{"formula": "La4Mn3AlSi4B12", "sg": "C222", "xc": "r2SCAN", "bulk modulus [GPa]": 123}
{"formula": "K2MoCrAs2", "sg": "P-6, #174", "xc": "r2SCAN", "bulk modulus [GPa]": 19}
{"formula": "Y2TiVO6", "sg": "P2_1/c, #14", "xc": "r2SCAN+U", "bulk modulus [GPa]": 186}
{"formula": "YScO2", "sg": "R-3m, #166", "xc": "r2SCAN", "bulk modulus [GPa]": 125}
{"formula": "CoNbTe2", "sg": "P21/c", "xc": "r2SCAN+rVV10", "bulk modulus [GPa]": 42}
{"formula": "LiMn2Zn", "sg": "F-43m, #216", "xc": "r2SCAN", "bulk modulus [GPa]": 61}
{"formula": "α-Se2Br2", "xc": "r2SCAN+rVV10", "bulk modulus [GPa]": 10}
{"formula": "ordered In0.5Al0.5As", "sg": "Pna2_1, #33", "xc": "r2SCAN", "bulk modulus [GPa]": 66}
{"formula": "AcTiO3", "sg": "Pnma, #62", "xc": "r2SCAN+U", "bulk modulus [GPa]": 162}
{"formula": "BaAgCuGeSe4", "sg": "I-4, #82", "xc": "r2SCAN+rVV10", "bulk modulus [GPa]": 50}
{"formula": "CuTiO3", "sg": "Cc, #9", "xc": "r2SCAN+U", "bulk modulus [GPa]": 162}
{"formula": "RbRa4B3N6", "sg": "Im-3m", "xc": "r2SCAN", "bulk modulus [GPa]": 61}
{"formula": "ThGaSi", "sg": "I41md", "xc": "r2SCAN", "bulk modulus [GPa]": 105}
{"formula": "CrTiN2", "sg": "R-3m, #166", "xc": "r2SCAN", "bulk modulus [GPa]": 280}
{"formula": "Y3SnH4", "sg": "P4/mmm", "xc": "r2SCAN", "bulk modulus [GPa]": 78}
{"formula": "Fe2TiO5", "sg": "Cc, #9", "xc": "r2SCAN+U", "bulk modulus [GPa]": 186}
{"formula": "Li2Sc3AsS4", "sg": "R-3m, #166", "xc": "r2SCAN", "bulk modulus [GPa]": 59}
{"formula": "Li3SrCuTe3", "sg": "R3m, #160", "xc": "r2SCAN+rVV10", "bulk modulus [GPa]": 37}
{"formula": "BaMnNi3ZnInGeAs", "sg": "P4/nmm, #129", "xc": "r2SCAN", "bulk modulus [GPa]": 70}
{"formula": "Sc2CO", "sg": "R-3m", "xc": "r2SCAN", "bulk modulus [GPa]": 174}
{"formula": "MnHfTi4N5", "sg": "P4/nmm, #129", "xc": "PBEsol", "bulk modulus [GPa]": 289}
{"formula": "Mn2GeO5", "sg": "C2/c, #15", "xc": "r2SCAN+U", "bulk modulus [GPa]": 142}
{"formula": "NbV2C2Se2", "sg": "P-3m1, #164", "xc": "r2SCAN", "bulk modulus [GPa]": 67}
{"formula": "V3Mn3RuGa", "sg": "R-3m, #166", "xc": "r2SCAN", "bulk modulus [GPa]": 120}
{"formula": "V2CrNi", "sg": "P4_2/mmc, #131", "xc": "r2SCAN", "bulk modulus [GPa]": 186}
{"formula": "MgCo", "sg": "P4/nmm, #129", "xc": "r2SCAN", "bulk modulus [GPa]": 73}
{"formula": "CaSn2", "sg": "P6_3/mmc, #194", "xc": "r2SCAN+rVV10", "bulk modulus [GPa]": 40}
{"formula": "Hg2ZnSe2Br2", "sg": "C2, #5", "xc": "r2SCAN", "bulk modulus [GPa]": 18}
{"formula": "TaNb2C3", "sg": "P6_3/mmc, #194", "xc": "r2SCAN", "bulk modulus [GPa]": 318}
{"formula": "Ga7Al4As11", "sg": "Imm2, #44", "xc": "r2SCAN", "bulk modulus [GPa]": 74}
{"formula": "BaSc2(SeO3)4", "sg": "P-1, #2", "xc": "r2SCAN+rVV10", "bulk modulus [GPa]": 47}
{"formula": "SrCdSn", "sg": "P6_3mc, #186", "xc": "r2SCAN+rVV10", "bulk modulus [GPa]": 44}